With HSE06, we obtain for Y3IrO7 in P2_1/m a computed energy gap of 1.74 eV. Calculations on Ti2MnIr in P4/mmm with r²SCAN yield an electronic density of states N(EF) with SO coupling of 0.16 per eV per atom and a SOC-corrected cohesive energy of 5.39 eV per atom. With r²SCAN, we obtain for LaPt2Sn in P6_3/mmc a worst-axis ρ0λ of 17.4 ×10⁻¹⁶ Ω m². Calculations on Th6RuTe2 in P-62m with r2SCAN+rVV10 yield an ε1 at 633 nm of -16 and an imaginary relative permittivity (2nk) at 633 nm of 22. With HSE06, we obtain for Ba2MnNbO6 in C2/c a computed minimum direct band gap of 2.68 eV. Calculations on KHCl2 in I4/mcm with r2SCAN+rVV10 yield an in-plane (ab) hole effective mass of 1.1 m0 and a mh* along c of 22 m0. Calculations on La3WO6Cl3 in P6_3/m with r²SCAN yield a ∂Eg/∂p of -2.0 meV/GPa, a computed volumetric deformation potential of the energy gap of 0.20 eV, a computed hydrostatic deformation potential of the lowest direct gap (dE/d ln V) of 0.24 eV and a bulk modulus (K) of 98.1 GPa. With r²SCAN, we obtain for Cs2K4Mg2O5 in C2/m an electron DOS mass mde of 0.44 m0, a Nc at 300 K of 7.3e+18 per cm³, an energy separation to the next conduction band of 1.79 eV, an effective hole mass of 20 m0, an effective hole mass for density of states calculations of 15 m0 and a hole effective density of states (Nv) at 300 K of 1.5e+21 per cm³.